protolytic elimination of HF from Pt(NH2)3F3 + NH3 to form Pt(NH2)4F2 in the gas phase by ωB97X-D3(BJ) (remark: spin-contaminated) → Pt-N distance (new bond in the first product) 1.98 Å, Pt-N Mayer bond order (new bond in the first product) 0.82, Hirshfeld charge on the Pt in the first product 0.75 e